adsorbed Ir cluster of size n = 3 on W(110), no reaction with the surface by DFT-PBEsol (remark: the same calculation in r2SCAN+rVV10 missed its lab check) -> energy of the heaped or upright form less the flat-lying form 2.94 eV
2-atom Mo cluster on the bare AlN(10-10) surface, no reaction with the surface by HSE06+D3(BJ)//r2SCAN+rVV10 (remark: the same calculation in r2SCAN+rVV10 missed its lab check) -> energy of the heaped or upright form less the flat-lying form 1.80 eV
W_4 cluster on α-Al$_2$O$_3$(0001) hydroxylated with 15.3 bridging OH per nm², no reaction with the surface by HSE06+D3(BJ)//r2SCAN+rVV10 (remark: the same calculation in r2SCAN+rVV10 missed its lab check; may include a change of the surface itself; rests on an intact structure that is metastable against reacting with the surface; the flat form isn't level) -> energy of the heaped or upright form less the flat-lying form -0.86 eV
6-atom aluminum cluster on the bare (0001) face of β-Si$_3$N$_4$, no reaction with the surface by r2SCAN+rVV10 (remark: this method missed its lab check; the surface is metastable, as it has a lower form; the flat form isn't level) -> energy of the heaped or upright form less the flat-lying form 0.68 eV
Al_4 adsorbed on O-for-N substituted TiN(111) (the next N layer fully replaced by O), no reaction with the surface by RPBE (remark: the same calculation in r2SCAN+rVV10 missed its lab check; a larger cell may hold a lower, longer shape; an idealized termination) -> energy of the heaped or upright form less the flat-lying form -0.44 eV
a 3-atom In cluster on monolayer MoS2, unreacted with the surface by r2SCAN+rVV10 (remark: this method missed its lab check; the heaped form may be barely stable, or a saddle) -> energy of the heaped or upright form less the flat-lying form 0.51 eV
5-atom Co cluster on the bare ZrN(100) surface, no reaction with the surface by RPBE (remark: the same calculation in r2SCAN+rVV10 missed its lab check; the flat form isn't level) -> energy of the heaped or upright form less the flat-lying form -0.77 eV
adsorbed Rh cluster of size n = 4 on Cu(100), no reaction with the surface by RPBE (remark: the same calculation in r2SCAN+rVV10 missed its lab check; a larger cell may hold a lower, longer shape) -> energy of the heaped or upright form less the flat-lying form 1.62 eV
2-atom Sb cluster on the bare m-HfO$_2$(-111) surface, no reaction with the surface by rev-vdW-DF2 (remark: the same calculation in r2SCAN+rVV10 missed its lab check; the heaped form may be barely stable, or a saddle) -> energy of the heaped or upright form less the flat-lying form 0.77 eV
cluster of 4 Ag atoms on a WS$_2$ monolayer, no reaction with the surface by HSE06+D3(BJ)//r2SCAN+rVV10 (remark: the same calculation in r2SCAN+rVV10 missed its lab check) -> energy of the heaped or upright form less the flat-lying form -0.07 eV
5-atom Mo cluster on the bare TaC(100) surface, no reaction with the surface by r2SCAN+rVV10 (remark: this method missed its lab check) -> energy of the heaped or upright form less the flat-lying form -0.16 eV
cluster of 4 Sn atoms on α-cristobalite SiO$_2$(101) with 4.9 surface F per nm², no reaction with the surface by DFT-PBEsol (remark: the same calculation in r2SCAN+rVV10 missed its lab check; the flat form isn't level) -> energy of the heaped or upright form less the flat-lying form -0.03 eV
3-atom Mn cluster on bare distorted cubic TaN(100), no reaction with the surface by r2SCAN+rVV10 (remark: this method missed its lab check; a much lower form may have been missed; rests on an intact structure that is metastable against reacting with the surface; the slab's magnetism may be an artefact; a soft, vacancy-free slab, unlike the real crystal) -> energy of the heaped or upright form less the flat-lying form 3.14 eV
W_4 on clean tetragonal W$_2$N(001) (β-Mo$_2$N structure), no reaction with the surface by r2SCAN+rVV10 (remark: this method missed its lab check; rests on an intact structure that is metastable against reacting with the surface; the slab's magnetism may be an artefact; the surface is metastable, as it has a lower form) -> energy of the heaped or upright form less the flat-lying form 1.41 eV
adsorbed Cu cluster of size n = 6 on Ag(111), no reaction with the surface by DFT-PBEsol (remark: the same calculation in r2SCAN+rVV10 missed its lab check) -> energy of the heaped or upright form less the flat-lying form 0.12 eV
Rh_5 on graphene, no reaction with the surface by r2SCAN+rVV10 (remark: this method missed its lab check) -> energy of the heaped or upright form less the flat-lying form -1.16 eV
2-atom molybdenum cluster supported on monolayer HfS$_2$ in the 1T phase, no reaction with the surface by DFT-PBEsol (remark: the same calculation in r2SCAN+rVV10 missed its lab check; rests on an intact structure that is metastable against reacting with the surface) -> energy of the heaped or upright form less the flat-lying form 0.89 eV
Co_4/Si(100)-p(2×2), clean, asymmetric dimers, no reaction with the surface by r2SCAN+rVV10 (remark: this method missed its lab check; an atom lies within the surface; may include a change of the surface itself; rests on an intact structure that is metastable against reacting with the surface; its magnetic state differs between methods; the flat form isn't level) -> energy of the heaped or upright form less the flat-lying form 1.00 eV
6-atom rhodium cluster on the bare (001) face of β-Mo$_2$N, no reaction with the surface by r2SCAN+rVV10 (remark: this method missed its lab check; the program warned about an electronic state; the slab's magnetism may be an artefact; the flat form isn't level) -> energy of the heaped or upright form less the flat-lying form 0.27 eV
a 4-atom Au cluster on Al(111), unreacted with the surface by r2SCAN+rVV10 (remark: this method missed its lab check; a larger cell may hold a lower, longer shape) -> energy of the heaped or upright form less the flat-lying form 0.72 eV
adsorbed Au cluster of size n = 6 on Ta(110), no reaction with the surface by r2SCAN+rVV10 (remark: this method missed its lab check) -> energy of the heaped or upright form less the flat-lying form 1.70 eV
3-atom Ru cluster on the bare α-MoO$_3$(010) surface, no reaction with the surface by DFT-PBEsol (remark: the same calculation in r2SCAN+rVV10 missed its lab check; an atom lies within the surface) -> energy of the heaped or upright form less the flat-lying form 0.59 eV
a 6-atom Al cluster on bare GaAs(110), unreacted with the surface by DFT-PBEsol (remark: the same calculation in r2SCAN+rVV10 missed its lab check; the flat form isn't level) -> energy of the heaped or upright form less the flat-lying form 0.39 eV
adsorbed Au cluster of size n = 2 on Rh(111), no reaction with the surface by r2SCAN+rVV10 (remark: this method missed its lab check; the slab's magnetism may be an artefact) -> energy of the heaped or upright form less the flat-lying form 1.72 eV
a 3-atom Mo cluster on monolayer WSe2, unreacted with the surface by DFT-PBEsol (remark: the same calculation in r2SCAN+rVV10 missed its lab check; the flat form isn't level) -> energy of the heaped or upright form less the flat-lying form -0.08 eV
3-atom Co cluster on the bare RuO$_2$(110) surface, no reaction with the surface by DFT-PBEsol (remark: the same calculation in r2SCAN+rVV10 missed its lab check; rests on an intact structure that is metastable against reacting with the surface; the slab's magnetism may be an artefact) -> energy of the heaped or upright form less the flat-lying form 1.00 eV
2-atom Ir cluster on the bare NiAl(110) surface, no reaction with the surface by r2SCAN+rVV10 (remark: this method missed its lab check) -> energy of the heaped or upright form less the flat-lying form 2.67 eV
5-atom Cu cluster on the bare RuAl(110) surface, no reaction with the surface by RPBE (remark: the same calculation in r2SCAN+rVV10 missed its lab check) -> energy of the heaped or upright form less the flat-lying form 0.42 eV
2-atom Pt cluster on bare W-terminated WC(0001), no reaction with the surface by r2SCAN+rVV10 (remark: this method missed its lab check) -> energy of the heaped or upright form less the flat-lying form 4.20 eV
cluster of 2 Mo atoms on a MoSe$_2$ monolayer, no reaction with the surface by HSE06+D3(BJ)//r2SCAN+rVV10 (remark: the same calculation in r2SCAN+rVV10 missed its lab check; rests on an intact structure that is metastable against reacting with the surface) -> energy of the heaped or upright form less the flat-lying form 0.20 eV
a 4-atom Ir cluster on Ru(0001), unreacted with the surface by DFT-PBEsol (remark: the same calculation in r2SCAN+rVV10 missed its lab check; a larger cell may hold a lower, longer shape) -> energy of the heaped or upright form less the flat-lying form 1.12 eV
3-atom Pt cluster on the bare MgO(100) surface, no reaction with the surface by DFT-PBEsol (remark: the same calculation in r2SCAN+rVV10 missed its lab check) -> energy of the heaped or upright form less the flat-lying form -0.88 eV